First-principles data

r2SCAN meta-GGA predicts that intermetallic HfCu2Zn in P4/mmm, no. 123 has a cell volume per atom of 15 Å³ per atom.
DFT (PBEsol) gives intermetallic MnPd3Au4 in Immm, no. 71 a net magnetization of 0.6 μB/atom.
N12 predicts that CsKNa2Hg4P4 in I4mm, no. 107 has a theoretical energy band gap of 0.0 eV.
PET-OMAD-S+D3(BJ) (machine-learned potential) predicts that CsRbK2Sr4Bi4 in I4mm, no. 107 ((001) biaxial strain, ε = +1.6%) has a cell volume per atom of 44 Å³ per atom.